First-principles data

intermetallic Ta₂Nb₄Mo (P-1) by r2SCAN -> E_form 0.0 eV atom⁻¹
Fe5Co6Ge (Immm) by r2SCAN -> intraband plasma frequency 5.11 eV, rms electron group velocity at E_F 6.64 ×10⁵ m/s, electrical resistivity times electron MFP 14.9 ×10⁻¹⁶ Ω m², minimum plasma frequency 4.58 eV, maximum plasma energy ħω_p 5.49 eV, ρ × λ (best axis) 13.2 ×10⁻¹⁶ Ω m²
intermetallic Pd₆Au₂In (C2/m) by r2SCAN -> color coordinate L* 83, a* coordinate in CIELAB color space 0.00, b* 5, C* (CIELAB color) 5
intermetallic Y₄GaSn (C2/c) by r2SCAN -> logarithmic volume derivative of the magnetic moment -0.16, bulk modulus 45.1 GPa
intermetallic Ho₂Au (Pnma) by r2SCAN -> imaginary part of the interband dielectric function at 3 eV 9.5, imaginary part of the interband dielectric function at 5 eV 5.5
intermetallic CaZn₂Al₅ (Immm) by r2SCAN -> imaginary part of the interband dielectric function at 3 eV 19, imaginary part of the interband dielectric function at 5 eV 3.2
SrEuZrTiO6 (F-43m) by r2SCAN -> imaginary part of the interband dielectric function at 3 eV 0.76, imaginary part of the interband dielectric function at 5 eV 5.4
CaMg₆MnO₈ (calcium magnesium manganese oxide) (P4/mmm) by r2SCAN+U -> elastic stiffness constant C11 277 GPa, elastic stiffness constant C12 89.2 GPa, elastic stiffness constant C13 92.2 GPa, elastic stiffness constant C33 278 GPa, elastic stiffness constant C44 122 GPa, elastic stiffness constant C66 124 GPa
CoMn2S4 (Fd-3m) by r2SCAN -> calculated band gap 0.0 eV
Ca₃PbPo₄ (Pmmm) by r2SCAN+rVV10 shifted to the HSE06 gap -> calculated E_onset − E_g 0.00 eV, E_onset (direct absorption, α = 10/μm) 1.82 eV, photovoltaic efficiency limit of a 0.5 μm film from direct optical transitions 29.1 %
MnCrO4 (Cmcm) by r2SCAN+U -> Pugh's ratio B/G 1.59, longitudinal speed of sound 5.57 km s⁻¹, v_t 3.25 km s⁻¹, average acoustic velocity 3.61 km s⁻¹, T_D 461 K, κ_min 1.2 W m⁻¹ K⁻¹
intermetallic Ti₂MoRh₉ (P4/mmm) by r2SCAN -> ρλ product along the least favorable axis 12.7 ×10⁻¹⁶ Ω m²